Crystal	Symmetry	Theory	net magnetic moment μ [Bohr magnetons per atom]
CoNi3AgCd3	P4mm	PBE	0.30